Calculated properties

| Compound | Space group | System | experiment | Functional | Remark | Result |
|---|---|---|---|---|---|---|
| LaYCu2O4 | #164 | (11-20) facet, 9.2-Å-thick slab | - | hybrid DFT (HSE06) | - | electron affinity 1.23 eV |
| rocksalt lead selenide | - | - | band gap 0.27 eV (cubic, 300 K) | GW (G₀W₀@r2SCAN) | - | calculated widest gap in the density of states around E_F 0.729 eV; calculated HOMO-LUMO energy gap ΔE_HL 0.729 eV |
| HfSiC2 | P-4m2 | Ga substituting for Si, 1 in 8 | - | hybrid DFT (HSE06) | doubtful: it includes the strain energy of another functional's geometry | substitution energy 1.29 eV |
| Ba2SrS3 | #164 | - | - | PET-MAD-S 1.6 (machine-learned potential) | - | cell volume per atom 31.2 Å3/atom |
| B11 TiAu | P4/nmm | Bi substituting for Au, 25% Bi | - | DFT (r2SCAN) | - | unit-cell parameter a 3.430 angstrom; lattice constant c 6.174 angstrom; average distance from the dopant site to its 14 nearest neighbors 3.093 angstrom; relative change in mean atomic volume 7.932 % |
| FeAlGe | P4/nmm | - | - | DFT (PBEsol) | without LO-TO splitting | ω_max(Γ) 361 cm-1 |
| Ir4CuAl5 | P4/mmm | (110) surface, 6.3 Å film | - | DFT (PBEsol) | - | electronic DOS in a window of about ±0.2 eV centered on the Fermi energy 0.497 states/eV per atom |
| HgZn2S3 | #4 | - | - | Stillinger-Weber (force field) | - | Hill-averaged shear modulus G_H 24.71 GPa; E_Hill 67.17 GPa; Poisson's ratio (Hill) 0.359; polycrystalline P-wave velocity 4.517 km/s; aggregate shear-wave velocity V_S 2.119 km/s; θ_D from the mean sound velocity 255.4 K |
| Y5S6 | #12 | (0 1 0) facet, 5.8-Å-thick slab | - | DFT (r2SCAN) | - | work function Φ 2.76 eV |
| iridium trioxide | #167 | V_Ir (q = 0) center, simulation box of 32 atoms | - | DFT (r2SCAN) | - | mean outward relaxation of the nearest neighbours around the defect 0.127 angstrom; largest host-atom relaxation distance 0.170 angstrom |
| KNaCd2Sb2 | #164 | Ba_K center, 1/4 substitution | - | DFT (r2SCAN) | - | substitution energy -0.91 eV |
| LaYZnAl | #216 | Zr_La center, 1/8 substitution | - | DFT (PBEsol) | - | electronic DOS in a window of about ±0.4 eV centered on the Fermi energy 0.751 states/eV per atom |
| HfP2S6 | #43 | As_P center, 1/8 substitution | - | hybrid DFT (HSE06) | - | calculated widest gap in the density of states around E_F 3.076 eV; calculated HOMO-LUMO energy gap ΔE_HL 3.076 eV |
| ScPtAgIn | - | (110)-oriented slab, slab thickness of about 12 Å | - | DFT (PBEsol) | - | unit-cell parameter a 4.652 angstrom; lattice parameter b 6.579 angstrom; average distance from each atom to its closest neighbor 2.775 angstrom; thickness excluding van der Waals radii 9.516 angstrom |
| wurtz-stannite Cu2CdSiS4 | - | Gd_Cd center, 1/4 substitution | - | DFT (r2SCAN) | - | total spin magnetic moment of the cell 7.926 Bohr magnetons; largest single-site spin moment (m_max) 7.272 Bohr magnetons |
| MoPtPd | Imm2 | (010) surface, 9.8 Å film | - | DFT (r2SCAN) | - | electronic DOS in a window of about ±0.2 eV centered on the Fermi energy 0.893 states/eV per atom |
| Zn2SiF8 | #12 | - | - | r2SCAN+D3(BJ) | - | cell volume per atom 10.7 Å3/atom |
| HCoOCl | #186 | (11-20) facet, 4.9-Å-thick slab | - | PBEsol+DMFT | - | largest lasting magnetic moment of any d shell in the paramagnetic regime 2.897 Bohr magnetons; max. instantaneous d moment 2.916 Bohr magnetons |
| RhPt2Zn | - | (100)-oriented slab, ~8 Å slab cut parallel to the {110} planes of the tetragonal parent structure | - | DFT (PBEsol) | - | electronic DOS in a window of about ±0.2 eV centered on the Fermi energy 1.017 states/eV per atom; largest single-site spin moment (m_max) 0.000 Bohr magnetons |
| KMgSbCl6 | #149 | - | - | hybrid DFT (HSE06) | - | electron effective mass 1.26 mₑ |
| NbMoSn2S8 | #25 | Ti_Sn center (site 2 of 2), 1/4 substitution | - | HISS+SOC | - | electronic DOS in a window of about ±0.4 eV centered on the Fermi energy 0.249 states/eV per atom |
| Sr2CaO3 | #164 | (10-10) facet, 6.1-Å-thick slab | - | r2SCAN+D4 | - | calculated lowest direct bandgap 1.917 eV |
| AsP3 | #146 | P_i (q = 0) center, P-rich limit, 36-atom supercell | - | DFT-LDA | doubtful: it includes the strain energy of another functional's geometry | formation energy 1.49 eV |
| barium monosilicide | #62 | (0 1 0) facet, 6.1-Å-thick slab | - | DFT (r2SCAN) | doubtful: it includes the strain energy of another functional's geometry | surface energy per unit area 0.58 J/m² |
| Ni2AgAl3 | #156 | Cu_Ni center (6-fold site), 1/8 substitution | - | hybrid DFT (HSE06) | - | substitution energy 0.81 eV |
| Ag3Te2 | #113 | (0 0 1) facet, 10.2-Å-thick slab | - | HSE03 | - | calculated band gap 0.00 eV |
| La3Y2LuO9 | #156 | - | - | MACE-MPA-0+D3(BJ) (machine-learned potential) | - | bulk elastic modulus 96 GPa |
| Sr2Pd4PAs3 | #115 | V_As (q = 0) center (4-fold site), pure-element reservoirs, 40-atom supercell | - | AM05 | doubtful: it includes the strain energy of another functional's geometry | formation energy 1.20 eV |
| Sn5Ge2Si5 | #1 | Ge_Sn (q = 0) center (site 2 of 5), simulation box of 24 atoms | - | vdW-DF3-opt1 | - | calculated HOMO-LUMO energy gap ΔE_HL 0.000 eV |
| AuCuAg2 | #123 | - | - | hybrid DFT (HSE06) | - | electronic DOS in a window of about ±0.4 eV centered on the Fermi energy 0.233 states/eV per atom |
| orthorhombic magnesium metasilicate perovskite | - | Pb_Mg center, 1/8 substitution | undoped MgSiO3 (enstatite, Pbca): band gap 8.8 eV (300 K, normal-incidence specular reflectance) | AM05 | - | calculated widest gap in the density of states around E_F 3.570 eV; calculated HOMO-LUMO energy gap ΔE_HL 3.570 eV |
| Zn2HfO4 | C2/m | - | - | mBJ | - | calculated band gap 4.84 eV |